Simulation summary

crystal & system & method & remark & result \\
\hline
amorphous Si$_3$N$_4$ surface with 4.3 NH$_2$ nm⁻² and 4.3 NH nm⁻² & reaction N-H* + SiH3Cl → N-SiH2Cl* + H2, cell footprint 1.16 nm² & r2SCAN+rVV10 & its edge-sharing tetrahedra may be unusually reactive; one patch of a glass that a learned potential made; other bonds change too; the slab has a lower form & length of the new Si-N bond in the product 1.67 Å \\
α-cristobalite SiO2(101) with 4.9 NH2 per nm² & reaction N-H* + SiCl4 → N-SiCl3* + HCl (first ligand exchange), 1.63 nm² cell & r2SCAN+rVV10 & the surface is metastable, as it has a lower form & length of the newly formed Si–N bond in the product 1.67 Å \\